{"formula": "LiAgNb2O6", "sg": "R3", "xc": "PBE", "lattice parameter a [Å]": 5.351, "cell parameter along the c axis [Å]": 15.43, "calculated density [g cm⁻³]": 5.166, "nearest-neighbor distance averaged over all atoms [Å]": 1.975, "min. O–1NN distance [Å]": 1.897, "d_max from O to its first coordination shell [Å]": 1.911}
{"formula": "HgV2P2O10", "sg": "Fdd2", "xc": "PBE+U", "lattice parameter a [Å]": 11.62, "lattice parameter b [Å]": 16.48, "cell parameter along the c axis [Å]": 7.275}
{"formula": "ordered ZnS0.5Se0.5", "sg": "P3m1", "case": "(0001) biaxial strain, ε = +1.5%", "xc": "PBE", "lattice parameter a [Å]": 4.007, "cell parameter along the c axis [Å]": 6.429, "calculated density [g cm⁻³]": 4.490, "nearest-neighbor distance averaged over all atoms [Å]": 2.405, "min. S–1NN distance [Å]": 2.365, "d_max from S to its first coordination shell [Å]": 2.419}
{"formula": "Tm2Co3Si5", "sg": "Ibam", "xc": "PBE", "lattice parameter a [Å]": 9.456, "lattice parameter b [Å]": 11.26, "cell parameter along the c axis [Å]": 5.472}
{"formula": "chalcopyrite CuGaS2", "sg": "I-42d", "experiment": "a = 5.35, c = 10.46 Å (chalcopyrite, 298 K), density 4.4 g/cm³ (gallite, calculated from lattice constants, X-ray cell)", "xc": "r2SCAN", "lattice parameter a [Å]": 5.320, "cell parameter along the c axis [Å]": 10.51, "calculated density [g cm⁻³]": 4.408, "nearest-neighbor distance averaged over all atoms [Å]": 2.294, "min. S–1NN distance [Å]": 2.294, "d_max from S to its first coordination shell [Å]": 2.294}
{"formula": "Ta3Co5C2", "sg": "P4/mbm", "xc": "PBE", "lattice parameter a [Å]": 9.073, "cell parameter along the c axis [Å]": 2.786}
{"formula": "Ag3Cu3Sn2", "sg": "Pm", "case": "-2% biaxial strain in the (001) plane", "xc": "PBEsol", "lattice parameter a [Å]": 4.753, "lattice parameter b [Å]": 4.400, "cell parameter along the c axis [Å]": 6.084, "calculated density [g cm⁻³]": 9.811, "nearest-neighbor distance averaged over all atoms [Å]": 2.703, "min. Cu–1NN distance [Å]": 2.674}
{"formula": "B2NP", "sg": "Cm", "case": "-2.4% uniaxial deformation along [001]", "xc": "PBE+D3(BJ)", "lattice parameter a [Å]": 5.739, "lattice parameter b [Å]": 2.749, "cell parameter along the c axis [Å]": 4.836, "calculated density [g cm⁻³]": 2.932, "nearest-neighbor distance averaged over all atoms [Å]": 1.605, "min. N–1NN distance [Å]": 1.507}
{"formula": "ordered Hf0.25Zr0.75O2", "sg": "I-42m", "case": "-2% uniaxial deformation along [110]", "xc": "PBEsol", "lattice parameter a [Å]": 5.043, "cell parameter along the c axis [Å]": 10.36, "calculated density [g cm⁻³]": 7.317, "nearest-neighbor distance averaged over all atoms [Å]": 2.063, "min. O–1NN distance [Å]": 2.052, "d_max from O to its first coordination shell [Å]": 2.086}
{"formula": "Ga2AlN2P", "sg": "P3m1", "case": "(0001) biaxial strain, ε = +1.5%", "xc": "PBE", "lattice parameter a [Å]": 3.450, "cell parameter along the c axis [Å]": 16.77, "calculated density [g cm⁻³]": 4.333, "nearest-neighbor distance averaged over all atoms [Å]": 2.029, "min. Al–1NN distance [Å]": 1.898, "d_max from Al to its first coordination shell [Å]": 2.044}
{"formula": "GaInAsSb", "sg": "Pmm2", "case": "+2% uniaxial deformation along [010]", "xc": "PBE", "lattice parameter a [Å]": 4.359, "lattice parameter b [Å]": 4.487, "cell parameter along the c axis [Å]": 6.168, "calculated density [g cm⁻³]": 5.247, "nearest-neighbor distance averaged over all atoms [Å]": 2.636, "min. Ga–1NN distance [Å]": 2.570}
{"formula": "HgPbSe2", "sg": "P4mm", "case": "at 2 GPa", "xc": "rVV10", "remark": "doubtful: the k-mesh, or the interpolation on it, may be too coarse", "lattice parameter a [Å]": 5.428, "cell parameter along the c axis [Å]": 3.704, "average of the 4 shortest interatomic distances from the Hg site [Å]": 2.714}
{"formula": "WReSe4", "sg": "P-6m2", "case": "at 2 GPa", "xc": "PBE+D3(BJ)", "lattice parameter a [Å]": 3.237, "cell parameter along the c axis [Å]": 12.49, "calculated density [g cm⁻³]": 10.05, "nearest-neighbor distance averaged over all atoms [Å]": 2.525, "min. Re–1NN distance [Å]": 2.522, "d_max from Re to its first coordination shell [Å]": 2.522}
{"formula": "TiPtNi2Si4", "sg": "Pm", "case": "at 15 GPa", "xc": "LDA", "lattice parameter a [Å]": 5.568, "lattice parameter b [Å]": 2.805, "cell parameter along the c axis [Å]": 6.256, "calculated density [g cm⁻³]": 8.036, "nearest-neighbor distance averaged over all atoms [Å]": 2.322, "min. Pt–1NN distance [Å]": 2.414}
{"formula": "SrNdCoO4", "sg": "Cmcm", "xc": "PBE+U", "lattice parameter a [Å]": 5.459, "lattice parameter b [Å]": 12.71, "cell parameter along the c axis [Å]": 5.349}
{"formula": "SnSi5", "sg": "P3m1", "xc": "r2SCAN", "lattice parameter a [Å]": 3.976, "cell parameter along the c axis [Å]": 9.782, "calculated density [g cm⁻³]": 3.214, "nearest-neighbor distance averaged over all atoms [Å]": 2.386, "min. Sn–1NN distance [Å]": 2.508, "d_max from Sn to its first coordination shell [Å]": 2.596}